MoTlOCl4 in C2 / rVV10 / net moment 0.1 μB/atom
tetragonal magnesium mercury zinc telluride (Mg2HgZnTe4) in I-42m / r²SCAN / static permittivity 11